Computed values

* (101) surface of α-cristobalite SiO₂ with a single-silanol density of 4.9 nm⁻², C atom (in C16H36MgN4; bonded to H, N and 2 C; one of 4 alike) of reacted bis(N,N'-diisopropylacetamidinato)magnesium (turned into C16H36MgN4 (with H2 from the slab, on O)), coverage 0.61 per nm²: r2SCAN+rVV10 (remark: other products may be lower) d_C-H 1.09 Å, d_C-N 1.48 Å, shortest C–C bond length 1.52 Å, largest bond length d(C–C) 1.53 Å, vertical offset Δz from the highest non-H atom of the pre-adsorption surface 2.7 Å